Computed values

According to r2SCAN, NaCl-type SeY has a logarithmic mean energy of the phonons that couple in r2SCAN of 10.0 meV, a London penetration depth without defects in r2SCAN of 43 nm, a coherence length without defects in r2SCAN of 92 nm, a spread of the superconducting gap over the Fermi surface in r2SCAN of 68 % and a product of λ and the phonons' mean square energy in r2SCAN of 137 meV². At the r2SCAN level, O7Pr2Sn2 in Fd-3m, cubic shows an energy of formation of -2.76 eV/atom.